Calculated properties

Within r2SCAN+rVV10, Hg3ZrTe2Br6 (space group R-3m) is found to have a formation energy per atom of -0.92 eV per atom.
LiTlI2 (space group I4/mcm) was studied in LDA, where its theoretical minimum vertical gap between the valence and conduction bands equals 1.09 eV.
monoclinic AgP$_{2}$ (space group P2$_{1}$/c, #14) was studied in r2SCAN, where its electronic part of the relative permittivity at the r²SCAN level equals 12.43.
Within PBEsol, trigonal RbLiCd$_{2}$Bi$_{2}$ (space group P-3m1, #164) (temperature: 300) is found to have a thermopower of the undoped material at room temperature agreed on by both scattering models of -55 uV/K.